formula, case, theory, remark, E_CBM - E(-/+) [eV]
substitutional Cl at the O site in amorphous InGaZnO4, "where the host O had bonds of 1.82 Å to Ga, 2.01 Å to Zn and 2.11 Å to In", HSE06 hybrid DFT, "a learned potential made the glass; not checked against measurements; one site in one model; the ion has left its site, so it's more like an interstitial near a neutral vacancy", -0.50